SrRh<sub>2</sub>Ga<sub>2</sub> (space group No. 70), (010) slab, Ga termination above SrRh<sub>2</sub> | r2SCAN meta-GGA | work function φ 3.9 eV
Mg4TeSe3 (space group R3m), N on Te's site, in the growth that favours it most | r2SCAN+rVV10 with HSE06 band edges (remark: further charges may be stable) | defect formation energy of the +1 charge state for E<sub>F</sub> at the valence band edge 2.26 eV | defect formation energy of the 0 charge state for E<sub>F</sub> at the valence band edge 1.64 eV | defect formation energy of the -1 charge state for E<sub>F</sub> at the valence band edge 2.03 eV
Na2Te2O5 (space group C2/c), Na vacancy, site 8f at 0.17 0.01 0.71 | r2SCAN with HSE06 band edges (remark: further charges may be stable) | unpaired-electron count n<sub>unp</sub> at a net charge of 0 1 | unpaired-electron count n<sub>unp</sub> at a net charge of -1 0.00
Cu2ZnSnS4 (space group I-42m), S vacancy, in the growth that favours it most | r2SCAN with HSE06 band edges | defect formation energy of the 0 charge state for E<sub>F</sub> at the valence band edge 1.18 eV | defect formation energy of the -1 charge state for E<sub>F</sub> at the valence band edge 2.94 eV
HfZrO<sub>4</sub> (space group No. 4), Ce<sub>Zr</sub> center, in the growth that favours it most | r2SCAN with HSE06 band edges | defect formation energy of the 0 charge state for E<sub>F</sub> at the valence band edge 0.61 eV | defect formation energy of the -1 charge state for E<sub>F</sub> at the valence band edge 4.27 eV | defect formation energy of the -2 charge state for E<sub>F</sub> at the valence band edge 10.10 eV
As<sub>2</sub>Se<sub>3</sub> (space group No. 164), (10-11) slab, As termination above 3 Se, from the bulk band edges | r2SCAN+rVV10 | E<sub>vac</sub> − E<sub>VBM</sub> 5.0 eV
ZnBeSe<sub>2</sub> (space group No. 115), (112) slab, Se termination above ZnBe, from the bulk band edges | HSE06 hybrid DFT | electron affinity χ 2.7 eV
Sb(TeO<sub>3</sub>)Cl (space group No. 62) | r2SCAN+rVV10 | computed min. direct gap (incl. SOC) 3.72 eV
Mn<sub>5</sub>Ge<sub>3</sub> (space group No. 193), (10-12) slab, Ge termination above Mn | r2SCAN meta-GGA | magnetization integrated within the sphere around each topmost Mn atom 3.75 Bohr magnetons
Co<sub>3</sub>Ru (space group No. 187), neutral V<sub>Ru</sub> center, Ru-rich | r2SCAN meta-GGA | E<sub>form</sub> 1.1 eV
CaAlSiN<sub>3</sub> (space group No. 4), (10-1) slab, N termination above Si, from the bulk band edges | r2SCAN meta-GGA | E<sub>vac</sub> − E<sub>VBM</sub> 4.2 eV
alpha-Al2O3 (space group R-3c), C on Al's site next to interstitial H | HSE06 hybrid DFT (remark: C_Al–H_i(+2) may not be converged) | (+2/0) thermodynamic transition level above the valence band edge 3.44 eV | (+2/0) thermodynamic transition level below the conduction band edge 4.67 eV